Simulation summary

r2SCAN gives Mn3Co (space group P-1, triclinic) a stiffness matrix element C11 of 258 GPa, a stiffness matrix element C12 of 34.5 GPa, a stiffness matrix element C13 of 23.0 GPa, a stiffness matrix element C22 of 227 GPa, a stiffness matrix element C23 of 51.6 GPa and a stiffness matrix element C33 of 246 GPa. r2SCAN+rVV10 predicts that Ba2PdCu (space group R3m, rhombohedral) has a stiffness matrix element C11 of 47.7 GPa, a stiffness matrix element C12 of 21.2 GPa, a stiffness matrix element C13 of 6.9 GPa, a stiffness matrix element C33 of 25.8 GPa, a stiffness matrix element C44 of 2.2 GPa and a stiffness matrix element C14 of 1.1 GPa. r2SCAN gives Y2IrSn (space group P21/m, monoclinic) a stiffness matrix element C11 of 137 GPa, a stiffness matrix element C12 of 53.4 GPa, a stiffness matrix element C13 of 38.2 GPa, a stiffness matrix element C22 of 131 GPa, a stiffness matrix element C23 of 80.4 GPa and a stiffness matrix element C33 of 107 GPa. r2SCAN predicts that CaMgS2 (space group Cmcm, orthorhombic) (remark: elastically unstable) has a stiffness matrix element C44 of 33.5 GPa, a stiffness matrix element C55 of 33.9 GPa and a stiffness matrix element C66 of -2.5 GPa. r2SCAN+rVV10 predicts that C6H16N2O6 (space group P21, monoclinic) has a stiffness matrix element C46 of -1.8 GPa. r2SCAN gives Sc8RuSn2 (space group Immm) a stiffness matrix element C44 of 34.8 GPa, a stiffness matrix element C55 of 47.9 GPa and a stiffness matrix element C66 of 39.1 GPa. r2SCAN+U predicts that Li2Mn3GaO8 (space group C2/m) has a stiffness matrix element C46 of 19.6 GPa. r2SCAN+U predicts that Ti2V(PO4)3 (space group R-3c) has a stiffness matrix element C11 of 247 GPa, a stiffness matrix element C12 of 115 GPa, a stiffness matrix element C13 of 97.2 GPa, a stiffness matrix element C33 of 198 GPa, a stiffness matrix element C44 of 71.3 GPa and a stiffness matrix element C14 of -1.8 GPa.